DFT results

Within a mean-field microkinetic model on RPBE//rev-vdW-DF2 (worse than guessing on published processes), the thermal ALD recipe for IrAl that alternates IrH(PF₃)₄ (first) and AlH₃(N(CH₃)₃) (second) on (110)-oriented, Al/Ir-terminated IrAl (doses: 10 Pa for 2 s then 100 Pa for 10 s, with 5 s purges) (remark: this model missed its lab check; growth from the precursor alone may be false; the cycles deposit an excess of the co-reactant's metal, with solid C favoured; the co-reactant alone keeps depositing its own metal) is found to have a net per-cycle Al growth at 400 °C of 6.4e+06 atoms/nm² and a net per-cycle Ir growth at 400 °C of 0.00 atoms/nm².
Within a mean-field microkinetic model on RPBE//rev-vdW-DF2 (worse than guessing on published processes), the Al₃Ti film grown by thermal ALD from successive TiF₄, Al(CH₃)₃ and H₂ exposures, in that order, on Al-terminated Al₃Ti(110) (doses: 10 Pa for 2 s then 100 Pa for 10 s then 100 Pa for 10 s, with 5 s purges) (remark: this model missed its lab check; saturation is unsure, as dense layers rebuild the surface; etching, with solid C favoured; that may be false, as this functional puts deposition too far uphill; the amount may depend on the film's assumed reach; the co-reactant alone keeps depositing its own metal; etching may be this functional's error) is found to have a net per-cycle Al growth at 400 °C of -11 atoms/nm² and a net per-cycle Ti growth at 400 °C of -3.6 atoms/nm².